[optB88-vdW//r2SCAN+rVV10] amorphous SiO2 with 4.1 OH/nm², tricarbonyl(trimethylenemethane)ruthenium adsorbed on a full inhibitor layer of butyl(dimethylamino)dimethylsilane (bound by SiMe2(nBu)(NMe2) + H* → SiC6H15* + C2H7N; 2.1 per nm²), 1.45 nm² supercell (remark: not checked against measurements; one patch of a glass that a learned potential made; the slab has a lower form): ΔE_ads for the molecularly adsorbed state (negative = stable) = -0.59 eV